Calculated properties

We ran transition-state theory on RPBE with r2SCAN+rVV10's prefactor on Zn adatom on Zn(1 ML)/Cu(100), pseudomorphic (remark: not checked against measurements; the added element's arrangement is assumed; only a scale, as the barrier is under 3 kT) and found that its rate per path of hopping in the easiest direction (250 °C) is 4.2e+11 s⁻¹ and its rate per path of hopping in the easiest direction (400 °C) is 6.9e+11 s⁻¹.
When a single Mo adatom on a single pseudomorphic layer of Re on Ru(0001) is calculated with transition-state theory on r2SCAN+rVV10 (remark: not checked against measurements; the added element's arrangement is assumed), the rate per path of hopping in the easiest direction (25 °C) is 22000 s⁻¹, the rate per path of hopping in the easiest direction (100 °C) is 930000 s⁻¹, the rate per path of hopping in the easiest direction (250 °C) is 6.8e+07 s⁻¹ and the rate per path of hopping in the easiest direction (400 °C) is 7.4e+08 s⁻¹.